Simulation summary

With r²SCAN+D3(BJ)-ATM, we obtain for a V_Tl[0] center in RbTlS₅ (Cm) (28-atom cell) a net spin magnetisation per cell of 1 μB and a maximum local spin moment of 0.163 μB.